| compound | system | method | remark | result |
|---|---|---|---|---|
| reaction Co(iPr-amd)2* → Co(CH3CH(CH3)NC(CH3)NC(CH3)CH3)(iPr-amd)* + H* on Co/Si-terminated CoSi(100) precovered with 0.6 iPr-amd per nm² | 1.56 nm² cell, iPr-amd: N,N'-diisopropylacetamidinate | optB88-vdW//rev-vdW-DF2 | the same calculation in rev-vdW-DF2 missed its lab check on clean surfaces' barriers; DFT didn't follow the whole path | energy of the transition state relative to the gas-phase reactant -1.64 eV; energy of the transition state less that on the clean surface, both relative to the gas 1.96 eV |
| reaction Al(N(CH3)2)3* → Al(N(CH3)2)2* + N(CH3)2* on Al-terminated RuAl(100) precovered with 2.5 (Cp) per nm² | supercell area of 1.61 nm² | RPBE//rev-vdW-DF2 | any barrier to entering the layer is left out; the top lies below the separated reactants or products | energy of the transition state relative to the gas-phase reactant 2.22 eV |
| reaction Ru(EtCp)(dmpd)* → Ru(CH3C(CH2)CHC(CH2)CH2)(EtCp)* + H* on Ru(10-15) precovered with 11.8 H per nm² | 1.69 nm² cell, dmpd: 2,4-dimethylpentadienyl | RPBE//rev-vdW-DF2 | - | energy of the transition state relative to the gas-phase reactant 1.06 eV |
| decomposition of N2H4* to NH2NH* + H* over Rh(211) in the presence of coadsorbed cyclopentadienyl (Cp) at 1.7 nm⁻² | supercell area of 1.78 nm² | r2SCAN+rVV10//rev-vdW-DF2 | the same calculation in rev-vdW-DF2 missed its lab check on clean surfaces' barriers; the search may have missed a lower arrangement of the layer; any barrier to entering the layer is left out; the slab's lower magnetic state isn't used | energy of the transition state relative to the gas-phase reactant -0.98 eV |